Task: estimate the r2SCAN meta-GGA result for MnCo2Ga8 (No. 65).
Answer: magnetic moment per atom 0.24 μ_B/atom